Calculated properties

interstitial O near the interface of SiO2 on the polar faces of 4H-SiC (3.1 Å into the amorphous SiO2 from interface 1, the Si face, (0001), of 4H-SiC against SiO2, bonded to 1 O + 1 Si at charge 0, bonded to 2 Si at charge -2) was studied in r2SCAN meta-GGA (remark: one site in one model; the same calculation in HSE06 missed its lab check), where its transition level above valence band of 4H-SiC (0/-2) equals 0.86 eV.